Calculations on tetragonal Hf3Ti2Ni4Ir11 (P4/mmm) with r²SCAN yield a net magnetic moment μ of 0.00 μ_B/atom.